r²SCAN run on bcc Mo(001) / Al-terminated CsCl-type RuAl(001) junction, layers bottom-up, max. strain 2.8%, close-packed directions parallel (remark: an idealized interface) finished: σ_Bader(Mo, bottom) = -4.1 e/nm², Bader-partitioned net charge per unit area of the upper RuAl = 4.1 e/nm²
r²SCAN run on Mo/W2C/Mo via interface, bcc (110) on both sides, with ≈10 Å of melt-quenched W2C, lowest-energy of 3 small samples, layers listed bottom to top, close-packed rows parallel (remark: a learned potential made the glass; the film has reacted with the leads) finished: σ_Bader(Mo, bottom) = 3.7 e/nm², net charge per unit area of the W2C from Bader analysis = -6.9 e/nm², areal Bader charge density of the top Mo = 3.2 e/nm²
r²SCAN run on bcc Mo(001) / 4 atomic planes of rock-salt TiN(001) / bcc Mo(001) junction, layers bottom-up, max. strain 2.6%, close-packed directions parallel (remark: an idealized interface) finished: σ_Bader(Mo, bottom) = 0.4 e/nm², net charge per unit area of the TiN from Bader analysis = -0.9 e/nm², areal Bader charge density of the top Mo = 0.4 e/nm²
r²SCAN run on the bcc Mo(110) / fcc Rh(111) junction, listed from the bottom up, matched at 9:11 surface cells, strained by up to 2.2%, each crystal's close-packed rows turned from the last one's by 5° (remark: an idealized interface) finished: σ_Bader(Mo, bottom) = 4.4 e/nm², areal Bader charge density of the top Rh = -4.4 e/nm²